Calculated properties

Compound, System, Method, Remark, "Ga 2p binding energy shift scatter (1σ, 21 sites where the selected atom is Ga) [eV]", "In 3d binding energy shift scatter (1σ, 22 sites where the selected atom is In) [eV]"
amorphous In-Ga-Zn oxide (In:Ga:Zn = 1:2:1), metal with a share of the trapped electrons at an O vacancy holding one H (charge -1; with two electrons trapped on metals), r²SCAN ΔSCF, not checked against measurements; a learned potential made the glass; some sites may ionize in a larger cell; some sites aren't minima in HSE06; some sites include a lasting rearrangement of the glass; most sites are probably less stable than at charge +1, 0.18, 0.27